{"compound": "Ge in Si(001) under +1.6% strain exposed to Sb at Δμ_Sb = −0.05 eV", "method": "VASP (PBE)", "surface energy per unit area [J m⁻²]": 0.328, "surface-clearing potential [eV]": -0.957, "mean surface stress τ [N/m]": -0.0492, "separation from the nearest phase boundary [eV]": 0.85}